First-principles data

bare monoclinic-phase HfO2 (-111) substrate, N atom (in C6H4N3; bonded to 2 N, and to Hf of the surface) of reacted benzotriazole (split into C6H4N3 (on Hf) and H (on O)), coverage 0.76 per nm² by HSE06 ΔSCF on r²SCAN+rVV10 geometries (remark: its lab check passed, but had no case like this; other products may be lower) → N 1s core ionization energy (relative to the vacuum level of the surface with no adsorbate, calibrated using one experimental peak) 405.36 eV
a-InGaZnO4 (6.9 OH/nm²), N atom (in C3H10NOSn; bonded to 2 C and Sn, and to Ga of the surface) of the adsorbed product of the step O-SnMe(NMe2)2* + H2O → O-SnMe(NMe2)(OH)* + HNMe2 (earlier: SnMe(NMe2)3 binds at O-H and loses NMe2 as HNMe2), coverage 0.86 per nm² by HSE06 ΔSCF on r²SCAN+rVV10 geometries (remark: its lab check passed, but had no case like this; one small patch, and a learned potential made the glass; the surface is metastable, as it has a lower form; the product may have lower forms) → N 1s core ionization energy (relative to the vacuum level of the surface with no adsorbate, calibrated using one experimental peak) 404.04 eV
beta-Ga2O3 (010) (clean surface), N atom (bonded to 2 C and Hf) of intact adsorbed Hf(NMe2)4, coverage 0.73 per nm² by r²SCAN ΔSCF on r²SCAN+rVV10 geometries (remark: its lab check passed, but had no case like this; the surface is metastable, as it has a lower form; partly dissociated, with a bond stretched by over 18%; a bond of the surface opens) → N 1s core ionization energy (relative to the vacuum level of the surface with no adsorbate, calibrated using one experimental peak) 403.62 eV
Ge(100)-p(2×2) (clean, buckled dimers), N atom (in C6H18HfN3; bonded to 2 C and Hf) of the adsorbed product of the step Hf(NMe2)3* → Hf(NMe2)2* + NMe2* (earlier: Hf(NMe2)4 dissociates at its bond to NMe2), coverage 0.78 per nm² by PBEsol ΔSCF on r²SCAN+rVV10 geometries (remark: its lab check passed, but had no case like this; the product may have lower forms; less sure, as electrons probably drifted into a level that the hole pulls down) → N 1s core ionization energy (relative to the vacuum level of the surface with no adsorbate, calibrated using one experimental peak) 403.55 eV